Computed values

Ga8As7P (space group F-43m) was studied in HSE06, where its calculated E_g^SOC equals 1.38 eV. Within HSE06, In7GaP8 (space group F-43m) is found to have a calculated E_g^SOC of 1.37 eV. Within HSE06+D3, YSc15In16S48 (space group P1) is found to have a calculated E_g^SOC of 2.62 eV, a crystallographic density D_x of 3.82 g/cm³ and an energy relative to competing phases of 54 meV per atom. Within HSE06, Pb8Zr5Ti3O24 (space group Pm) is found to have a calculated E_g^SOC of 3.35 eV. Within r2SCANh, Zn16Ta7NbN24 (space group Pm) is found to have a calculated E_g^SOC of 3.33 eV, a crystallographic density D_x of 7.56 g/cm³ and an energy relative to competing phases of 0 meV per atom. K8Ag8Bi7RhCl40 (space group P-1) was studied in HSEsol, where its calculated E_g^SOC equals 2.69 eV, its crystallographic density D_x equals 3.64 g/cm³ and its energy relative to competing phases equals 19 meV per atom. Ba24Sn7SiO40 (space group I-4m2) was studied in HSE06, where its calculated E_g^SOC equals 3.11 eV, its crystallographic density D_x equals 6.05 g/cm³ and its energy relative to competing phases equals 95 meV per atom. Within r2SCANh, Sc16W15N48S (space group R3) is found to have a calculated E_g^SOC of 2.40 eV, a crystallographic density D_x of 7.50 g/cm³ and an energy relative to competing phases of 106 meV per atom. Within HSE06, Ba5PbTa36O96 (space group C2) is found to have a calculated E_g^SOC of 3.80 eV. Within HSE06, Lu31AlO32(O2)16 (space group Cm) is found to have a calculated E_g^SOC of 5.66 eV. Bi7Ga16PS32 (space group I4) was studied in r2SCANh, where its calculated E_g^SOC equals 2.38 eV, its crystallographic density D_x equals 4.41 g/cm³ and its energy relative to competing phases equals 25 meV per atom. SnGe11N16 (space group Pm) was studied in r2SCANh, where its calculated E_g^SOC equals 3.29 eV and its crystallographic density D_x equals 5.40 g/cm³. NaAu31S16 (space group R-3m) was studied in B3LYP, where its calculated E_g^SOC equals 2.95 eV, its crystallographic density D_x equals 8.65 g/cm³ and its energy relative to competing phases equals 3 meV per atom. Cs16AgCu15Se16 (space group C2/m) was studied in HSEsol, where its calculated E_g^SOC equals 2.39 eV, its crystallographic density D_x equals 4.73 g/cm³ and its energy relative to competing phases equals 30 meV per atom. Within HSE06, Sr5CaNb36O96 (space group C2) is found to have a calculated E_g^SOC of 3.40 eV. K8Ag8Bi7ScCl40 (space group P-1) was studied in HSEsol, where its calculated E_g^SOC equals 2.78 eV, its crystallographic density D_x equals 3.48 g/cm³ and its energy relative to competing phases equals 16 meV per atom. Within r2SCANh, Ga16Al16As31P (space group Fmm2) is found to have a calculated E_g^SOC of 1.88 eV, a crystallographic density D_x of 4.47 g/cm³ and an energy relative to competing phases of 6 meV per atom. Ba16AsP7O24N8 (space group Cm) was studied in r2SCANh, where its calculated E_g^SOC equals 4.81 eV, its crystallographic density D_x equals 5.49 g/cm³ and its energy relative to competing phases equals 9 meV per atom. Bi11Sc12NbO48 (space group C2) was studied in r2SCANh, where its calculated E_g^SOC equals 2.65 eV, its crystallographic density D_x equals 6.88 g/cm³ and its energy relative to competing phases equals 28 meV per atom. Within r2SCANh, Cu16GaAl15Se16S16 (space group C2) is found to have a calculated E_g^SOC of 2.49 eV, a crystallographic density D_x of 4.25 g/cm³ and an energy relative to competing phases of 12 meV per atom. AgCu7Ge8O8N8 (space group Cm) was studied in r2SCANh, where its calculated E_g^SOC equals 2.02 eV, its crystallographic density D_x equals 5.34 g/cm³ and its energy relative to competing phases equals 101 meV per atom. Lu11HfSb3SiO28 (space group C2/m) was studied in HSEsol, where its calculated E_g^SOC equals 4.80 eV, its crystallographic density D_x equals 9.31 g/cm³ and its energy relative to competing phases equals 41 meV per atom. Cs16NaCu15Se16 (space group C2/m) was studied in HSEsol, where its calculated E_g^SOC equals 2.45 eV, its crystallographic density D_x equals 4.59 g/cm³ and its energy relative to competing phases equals 49 meV per atom. Within r2SCANh, Ag16ZrSi7S24 (space group P1) is found to have a calculated E_g^SOC of 2.36 eV, a crystallographic density D_x of 4.41 g/cm³ and an energy relative to competing phases of 27 meV per atom.